Formula; Space group; Case; Functional; Remark; Result
HexSH adsorbed on bare monoclinic WO3(001); -; coverage 0.92 per nm², intact; ωB97M-V//r²SCAN+rVV10; not checked against measurements; E_ad (negative values indicate attraction to the surface) -1.40 eV
the gas-phase ligand exchange Nb(CH3)3Cl2 + Al(CH3)3 → Nb(CH3)4Cl + Al(CH3)2Cl; -; -; CCSD(T)//ωB97X-D3(BJ); not checked against measurements; ΔH_rxn at 298 K 12.5 kJ/mol
zinc blende Ge0.5Si0.5; -; Ga_{Ge} defect, ordered model, charge -1, no free-carrier scattering, 1e20 defects/cm³; PBEsol (partly with r²SCAN force constants) + T-matrix and Boltzmann transport; "the same calculation in r2SCAN missed its lab check on dopants that give free carriers; the real, disordered material conducts heat much less well"; "lattice contribution to thermal conductivity at 300 K including boundary scattering with L_b = 20 nm 9.26 W/mK; lattice contribution to thermal conductivity at 300 K including boundary scattering with L_b = 100 nm 23.7 W/mK; lattice contribution to thermal conductivity at 300 K including boundary scattering with L_b = 1000 nm 54.2 W/mK"
Al(Me-amd)(CH3)2* → Al(Me-amd)(CH3)* + CH3* on the Al/Ir-terminated IrAl(110) surface; -; Me-amd: N,N'-dimethylacetamidinate; harmonic transition-state theory on r²SCAN+rVV10//rev-vdW-DF2; "the same calculation in rev-vdW-DF2 missed its lab check on barriers; the barrier may be too low, as DFT didn't follow the whole path"; "log₁₀ of the forward rate constant k_f (s⁻¹) at 200 °C 9.8; log₁₀ of the forward rate constant k_f (s⁻¹) at 300 °C 10.3; log₁₀ of the forward rate constant k_f (s⁻¹) at 400 °C 10.6; log10 of the backward rate constant in site⁻¹ s⁻¹ at 300 °C and unit coverages 4.6; base-10 logarithm of the reactive sticking coefficient at 300 °C 0.0"
LaIr4B4; P42/n, tetragonal; r2SCAN structure; HSE06 + Boltzmann transport with a constant mean free path; "the same calculation in r2SCAN missed its lab check; so anisotropic that a polycrystal's value can lie far from the mean"; "initial slope dρ_H/dB of the ordinary Hall resistivity for B ∥ a at 295 K (negative if electron-like) 8.02 ×10⁻¹⁰ m³/C; low-field ordinary Hall coefficient R_H at 295 K for B ∥ c -39.3 ×10⁻¹⁰ m³/C; direction-averaged initial slope dρ_H/dB of the ordinary Hall resistivity at 295 K (negative if electron-like) -7.75 ×10⁻¹⁰ m³/C"
OH-terminated amorphous SiO2 (4.1 OH nm⁻²); -; "RuO4 adsorbed on a full inhibitor layer of butyl(dimethylamino)dimethylsilane (bound by SiMe2(nBu)(NMe2) + H* → SiC6H15* + C2H7N; 2.1 per nm²), 1.45 nm² cell, gas at 10 Pa"; transition-state theory on rev-vdW-DF2//r²SCAN+rVV10; "not checked against measurements; one patch of a glass that a learned potential made; the slab has a lower form; with estimated vibrations"; log10(θ) at adsorption-desorption equilibrium for the intact molecule, 250 °C, reactions ignored -7.5
gas-phase dissociative ionization e⁻ + TeH(OMe) → Te(OMe) + H⁺ + 2 e⁻; -; -; B2GP-PLYP-D3(BJ)//ωB97X-D3(BJ); not checked against measurements; thermodynamic energy threshold E_thr at 0 K 16.09 eV
non-crystalline Ga-Zn oxide of metal composition Ga:Zn = 5:1; -; "Ga atom (with a share of the trapped electrons; neighbours O at 1.83, 1.88 and 1.98 Å; nearest metal Ga at 2.44 Å; 1.7 Å from the defect) at an O vacancy holding one H (charge -1; as H on metal; the missing O was bonded to 3 Ga; nearest metals Ga at 1.5 Å, Ga at 1.7 Å, Ga at 1.9 Å, Ga at 3.3 Å and Ga at 3.5 Å)"; HSE06 ΔSCF on r²SCAN geometries; "not checked against measurements; a learned potential made the glass; metals trap two of the electrons, and in HSE06 such forms are almost never as stable as charge +1; without the cell's charged background, about 0.2 eV higher per unit of positive charge"; Ga 2p BE shift vs. mean Ga BE of the defect-free film -0.55 eV